{"compound": "Ag8In7NbTe8Se8", "space_group": "C2", "system": "(010) surface", "method": "r2SCAN+rVV10", "surface energy [J/m²]": 0.44}
{"compound": "NbMo2O6", "space_group": "P42nm", "method": "r2SCAN+U+rVV10", "largest local moment [μB]": 1.66, "saturation magnetisation μ_0M_s [T]": 0.00}